DFT results

Calculations on orthorhombic As2 F16 Mg1 Xe2 (Pbam) with r2SCAN+rVV10 yield an electron effective mass along the a axis of 2.9 m_0, an electron effective mass along the b axis of 6.2 m_0 and an electron effective mass along the c axis of 11 m_0.

With r²SCAN, we obtain for RhSiTe (P21/c) an electron m* at 9° relative to [101̄] of 0.39 m_0, an electron m* at 9° relative to [101] of 0.56 m_0 and an electron effective mass along the b axis of 0.59 m_0.

With r²SCAN, we obtain for AcBiSnO6 (P-31c) an electron eff. mass (ab plane) of 0.46 m_0 and an electron effective mass along the c axis of 0.59 m_0.

With r²SCAN, we obtain for orthorhombic Co1 Gd1 H3 (Cmcm) an electron effective mass along the a axis of 0.50 m_0, an electron effective mass along the b axis of 0.51 m_0 and an electron effective mass along the c axis of 1.1 m_0.

Calculations on orthorhombic In1 S6 Y3 (Cmc2₁) with r²SCAN yield an electron effective mass along the c axis of 0.66 m_0, an electron effective mass along the b axis of 1.1 m_0 and an electron effective mass along the a axis of 2.1 m_0.

With r2SCAN+rVV10, we obtain for triclinic C₉H₁₀ClFO₂S (P1̄) an electron effective mass along the a axis of 1.3 m_0 and an effective electron mass along a direction 12° from [010] of 34 m_0.

With r²SCAN, we obtain for tetragonal BaZnCm₂O₅ (I4/mcm) an electron eff. mass (ab plane) of 1.0 m_0 and an electron effective mass along the c axis of 3.8 m_0.

With r2SCAN+U+rVV10, we obtain for orthorhombic Br6 Cs2 K1 Ti1 (Immm) an electron effective mass along the a axis of 2.1 m_0, an electron effective mass along the b axis of 3.8 m_0 and an electron effective mass along the c axis of 14 m_0.

With r2SCAN+rVV10, we obtain for C6H8Cl4N4Pd (P21/c) an electron m* at 22° relative to [101] of 0.69 m_0 and an electron effective mass along the b axis of 0.79 m_0.

With r2SCAN+rVV10, we obtain for tetragonal Cl4 Rb1 Sn1 Tl1 (I4mm) an electron eff. mass (ab plane) of 0.23 m_0.

Calculations on monoclinic C₈H₇BrO₄ (P2₁/c) with r2SCAN+rVV10 yield an electron effective mass along the a axis of 1.7 m_0, an electron effective mass along the b axis of 3.0 m_0 and an effective electron mass along c* of 8.0 m_0.

With r2SCAN+U, we obtain for trigonal Co1 O6 Pu1 Zn1 (P3̄1c) an electron eff. mass (ab plane) of 8.0 m_0 and an electron effective mass along the c axis of 6.7 m_0.

Calculations on triclinic C₁₈H₁₀Cl₈CuF₄N₂S₂ (P1̄) with r2SCAN+rVV10 yield an electron effective mass along a direction 3° from [100] of 11 m_0 and an electron m* at 13° relative to [111] of 31 m_0.

With r²SCAN, we obtain for LiN2HO6 (C2/c) a CB effective mass me* at 8° from the a* direction of 4.7 m_0, an electron effective mass along the b axis of 6.6 m_0 and a me* (8° from [001]) of 10 m_0.

Calculations on monoclinic In2 S3 (C2/m) with r²SCAN yield a me* (⊥ bc) of 0.35 m_0, an electron effective mass along the c axis of 1.0 m_0 and an electron effective mass along the b axis of 1.3 m_0.

Calculations on trigonal Cr1 F6 Li1 Sn1 (P312) with r2SCAN+U yield an electron eff. mass (ab plane) of 2.2 m_0 and an electron effective mass along the c axis of 1.5 m_0.

With r2SCAN+rVV10, we obtain for triclinic Cd1 Cl6 Na2 Pd1 (P1) an effective electron mass along a direction 6° from [010] of 2.3 m_0, an electron m* at 14° relative to [11̄1] of 5.2 m_0 and an electron m* at 24° relative to [101̄] of 35 m_0.

Calculations on monoclinic F1 I1 O1 Ra2 (C2/m) with r2SCAN+rVV10 yield a me* (5° from [001]) of 0.39 m_0 and a me* perpendicular to that axis of 0.34 m_0.

With r2SCAN+rVV10, we obtain for trigonal Cl4 I3 Nb3 S1 (P3m1) an electron eff. mass (ab plane) of 3.6 m_0 and an electron effective mass along the c axis of 1.7 m_0.

With r2SCAN+rVV10, we obtain for RbKMnSe2S (C2/m) an electron effective mass along the b axis of 1.5 m_0, an electron effective mass in a direction tilted 21 degrees from the perpendicular to the ab plane of 16 m_0 and an electron m* at 3° relative to [101̄] of 40 m_0.

With r²SCAN, we obtain for monoclinic Li3 Mg2 O6 Re1 (C2/m) an effective electron mass along c* of 5.8 m_0, an electron effective mass along the b axis of 6.7 m_0 and an electron effective mass along the a axis of 19 m_0.

Calculations on orthorhombic Ga3 P1 Se3 (Pmn2₁) with r²SCAN yield an electron effective mass along the a axis of 0.15 m_0, an electron effective mass along the c axis of 0.19 m_0 and an electron effective mass along the b axis of 0.25 m_0.

Calculations on tetragonal O4 Ta1 V1 (I4₁md) with r2SCAN+U yield an electron eff. mass (ab plane) of 3.0 m_0 and an electron effective mass along the c axis of 10 m_0.

Calculations on monoclinic I2 Nb1 S2 (C2/m) with r2SCAN+rVV10 yield an electron effective mass along a direction 8° from [100] of 0.61 m_0, an electron effective mass along the b axis of 1.2 m_0 and an electron effective mass in a direction tilted 8 degrees from the perpendicular to the ab plane of 2.0 m_0.